First-principles data

HSE06@PBE run on Si2Ge2H, two-dimensional crystal, Cl substituted for the outermost H atoms finished: ionization potential = 6.2 eV